Simulation summary

PBE+D3(BJ) predicts that orthorhombic MoO₃ [Ama2, orthorhombic] has an enthalpy of formation of -1.9 eV atom⁻¹. In experiments on MoO3 (Pnma), the formation enthalpy is -181.5 kcal/mol.

PET-OMAD-S (machine-learned potential) gives monoclinic NbTa₃CN₃ [Cm, monoclinic] an enthalpy of formation of -0.7 eV atom⁻¹.

MS2 predicts that monoclinic Ni₃PtSiGe₃ [Pm, monoclinic] (biaxially strained by +1.6% in the (001) plane, cell otherwise fixed) has a calculated bandgap energy of 0.0 eV.

DFT-LDA gives orthorhombic AuCoNbY [Amm2, orthorhombic] (P = 6 GPa) a Fermi-surface average of vF of 3.400 10⁵ m/s.

non-SCC DFTB (tight binding) gives stishovite (SiO₂) a relative total energy (C2/c phase taken as zero) of 165.4 meV/atom.

DFT-LDA predicts that monoclinic P₃Sb [Pm, monoclinic] has an electronic DOS in a window of about ±0.2 eV centered on the Fermi energy of 0.213 states/eV per atom.

rigid-ion Morse (force field) predicts that orthorhombic ordered Mg₀.₄Zn₀.₆O [Imm2, orthorhombic] ((001) plane strained biaxially by +1%) has a ΔE vs. the undeformed cell of 0.486 meV/atom and a mean in-plane stress (negative in compression) of 0.636 GPa.

revTPSS predicts that orthorhombic Co₂MoTa [Cmmm, orthorhombic] (shear strain of +1.2% between the [001] and [100] directions) (remark: doubtful: the k-mesh, or the interpolation on it, may be too coarse) has an electronic DOS in a window of about ±0.2 eV centered on the Fermi energy of 0.908 states/eV per atom and a Fermi-surface average of vF of 4.052 10⁵ m/s.